{"compound": "In3Ga2AlAsN5", "space_group": "P3m1", "method": "DFT (PBEsol)", "energy of mixing from In3Ga2AlAs6 and In3Ga2AlN6 in the P3m1 structure [meV/atom]": 146.4}